Calculated properties

transition-state theory on rev-vdW-DF2//r2SCAN+rVV10 gives the reaction O-AlMeCl* + H2O → O-AlMe(OH)* + HCl (co-reactant's ligand exchange; following O-H* + AlMe2Cl → O-AlMeCl* + CH4; the grafted Al is bonded to one O and one OH of the surface) on α-cristobalite SiO2(101) with 4.9 single silanols per nm² (1.63 nm² cell) (remark: r2SCAN+rVV10 missed its lab check on barriers; a higher saddle may lie on the way) a log10 of the reaction rate per free site (s⁻¹) from the gas phase at 1 Torr and 200 °C of -1.2, a log10 of the reaction rate per free site (s⁻¹) from the gas phase at 1 Torr and 300 °C of -0.7, a log10 of the reaction rate per free site (s⁻¹) from the gas phase at 1 Torr and 400 °C of -0.3, a log10 of the rate constant (s⁻¹) for reaction from the adsorbed state at 100 °C of -4.0, a log10 of the rate constant (s⁻¹) for reaction from the adsorbed state at 200 °C of -0.5 and a log10 of the rate constant (s⁻¹) for reaction from the adsorbed state at 300 °C of 1.8. transition-state theory on HSE06-D3(BJ)//r2SCAN+rVV10 gives the etch step (*O)2(*SiCl)SiCl + Cl(g) → (*O)2SiCl2 + *SiCl• (Cl• breaking the Si-Si dimer bond; O inserted in two of its back bonds) on mono-Cl-terminated Si(100)-(2×1) (one Cl bonded to each dimer atom) (1.18 nm² surface cell) (remark: this method missed its lab check on barriers; a lower path may exist; its electronic state is in doubt; semilocal DFT tends to lower or remove radicals' barriers; without the halogen atom's spin-orbit coupling) a log10 of the reaction rate per free site (s⁻¹) from the gas at 1 Torr and 25 °C of -1.1, a log10 of the reaction rate per free site (s⁻¹) from the gas at 1 Torr and 250 °C of 1.2 and a log10 of the reaction rate per free site (s⁻¹) from the gas at 1 Torr and 600 °C of 2.5. transition-state theory on RPBE//r2SCAN+rVV10 gives the reaction SiH2Cl2(g) + Cl* → H* + SiHCl3(g) (exchange with a surface group; the two bonds swap partners) at a surface Ge atom on Ge(001)-2x1:Cl (2.56 nm² surface cell) (remark: not checked against measurements) a log10 of the reaction rate per free site in s⁻¹ from the gas at 1 Torr and 300 °C of -17.9, a log10 of the reaction rate per free site in s⁻¹ from the gas at 1 Torr and 400 °C of -15.0 and a log10 of the reaction rate per free site in s⁻¹ from the gas at 1 Torr and 500 °C of -12.9.